DFT results

Within TM, Au$_2$Si (space group No. 63) (remark: doubtful: it relaxed to a cell whose proportions differ from the given one's by over 8%) is found to have a formation energy from the elements of 0.10 eV atom⁻¹.
MgBa$_2$SeO$_6$ (space group No. 225) was studied in mBEEF, where its formation energy from the elements equals -2.27 eV atom⁻¹.
Sb4Al4P3As5 (space group Cm) was studied in MACE-MPA-0 (machine-learned potential), where its formation energy from the elements equals -0.13 eV atom⁻¹.
PbZr$_3$O$_8$ (space group No. 215) was studied in PBEsol, where its formation energy from the elements equals -2.82 eV atom⁻¹.
Within LDA, TiIn3 (space group I4/mmm) is found to have a formation energy from the elements of -0.13 eV atom⁻¹.
Zr$_3$C$_2$Si (space group No. 194) was studied in HSE06, where its formation energy from the elements equals -0.96 eV atom⁻¹.
Within MACE-MPA-0 (machine-learned potential), Pd$_2$RuFeTi$_8$ (space group No. 139) is found to have a formation energy from the elements of -0.42 eV atom⁻¹.
Within r²SCAN, ScYCS (space group No. 186) is found to have a formation energy from the elements of -1.55 eV atom⁻¹.
Cd$_2$SCl$_2$ (space group No. 164) was studied in vdW-DF3-opt2, where its formation energy from the elements equals -1.02 eV atom⁻¹.
Within rVV10, Si$_3$Te$_4$ (space group No. 166) is found to have a formation energy from the elements of 0.14 eV atom⁻¹.
cubic vacancy-ordered double perovskite rubidium hexaiodotellurate was studied in HSE06, where its formation energy from the elements equals -0.92 eV atom⁻¹.
Within AM05, Al$_3$GaInSb$_5$ (space group No. 160) (remark: doubtful: it includes the strain energy of another functional's geometry) is found to have a formation energy from the elements of -0.09 eV atom⁻¹.